Computed values

r2SCAN run on TiAg₂Cu₃Al₄ [Cm] finished: unit cell dimension a = 12.90 Å, unit-cell parameter b = 4.183 Å, c-axis lattice parameter = 6.468 Å, calculated density = 6.165 g/cm^3, average nearest-neighbor distance = 2.523 Å, β (conventional cell) = 119.8 °
r2SCAN run on Sr₂AuAg₃Al₄ [C222], point defect Sn_Al (site 2 of 3), 1 in 12 finished: unit cell dimension a = 6.353 Å, unit-cell parameter b = 6.338 Å, c-axis lattice parameter = 10.98 Å, mean dopant–neighbour distance over the 4 closest atoms = 2.803 Å, ΔV_atom/V_atom = 1.304 %
r2SCAN run on spinel Ni₂GeO₄, point defect As_Ge, 1 in 4 finished: unit cell dimension a = 8.255 Å, mean dopant–neighbour distance over the 4 closest atoms = 1.840 Å, ΔV_atom/V_atom = 1.215 %
r2SCAN run on PdNi₂Sn₄ [R-3m] finished: unit cell dimension a = 4.153 Å, c-axis lattice parameter = 26.81 Å, calculated density = 8.692 g/cm^3, average nearest-neighbor distance = 2.619 Å, smallest interatomic separation = 2.566 Å
r2SCAN run on NiAs-type SnCu finished: unit cell dimension a = 4.141 Å, c-axis lattice parameter = 5.020 Å [measured: a = 4.198, c = 5.096 Å (NiAs type)]
r2SCAN run on BaCu [R-3m] finished: unit cell dimension a = 4.461 Å, c-axis lattice parameter = 25.00 Å, calculated density = 4.645 g/cm^3, average nearest-neighbor distance = 2.937 Å, smallest interatomic separation = 2.576 Å
PBEsol run on Fe₃AuN [Pm-3m] finished: unit cell dimension a = 3.825 Å, calculated density = 11.23 g/cm^3, average nearest-neighbor distance = 2.071 Å, mean interatomic distance between iron and its 2 nearest neighbouring atoms = 1.913 Å
r2SCAN+D3(BJ) run on cinnabar-type HgSe [P3221] finished: unit cell dimension a = 4.320 Å, c-axis lattice parameter = 9.822 Å
r2SCAN run on CrAg₃Se₄ [P-43m] finished: unit cell dimension a = 6.210 Å
r2SCAN run on Ag₂CuSbTe₄ [I-42m] finished: unit cell dimension a = 6.228 Å, c-axis lattice parameter = 12.92 Å
r2SCAN run on CaPt₄Ag [F-43m], point defect In_Ag, 1 in 8 finished: unit cell dimension a = 7.544 Å, mean dopant–neighbour distance over the 16 closest atoms = 3.167 Å, ΔV_atom/V_atom = 0.298 %
r2SCAN run on LaGaAl [P6₃/mmc] finished: unit cell dimension a = 4.354 Å, c-axis lattice parameter = 9.035 Å